Computed values

At the TASK level, an O vacancy with added 2 F near the interface of SiO2 on Si0.75Ge0.25(001) strained to Si (0.3 Å into the Si0.75Ge0.25 from interface 1) (remark: one site in one model; one charge is only metastable; includes a wider rearrangement of the stack; the same calculation in HSE06 missed its lab check) shows an ε(+2/+1) − E_VBM, Si0.75Ge0.25 of -0.30 eV, an ε(+2/0) − E_VBM, Si0.75Ge0.25 of -1.22 eV and an ε(+1/0) − E_VBM, Si0.75Ge0.25 of -2.13 eV.